First-principles data

* C (Fd-3m), Ge on C's site next to a vacancy of C, charge +1, spin 1/2, about C2h symmetry, nucleus: C with 4 C at 1.53 to 1.56 Å, 1.53 Å from the atom with the most spin, mean of 2 alike: DFT-HSE06 ¹³C isotropic hyperfine parameter a_iso -8.07 MHz, axial component b of the carbon-13 hyperfine tensor (A∥ = a + 2b) 0.78 MHz, net spin within the atom's Voronoi cell -0.001 electrons, s-projected spin magnetization within the atom's PAW sphere -0.001 electrons, p-projected spin magnetization within the atom's PAW sphere -0.003 electrons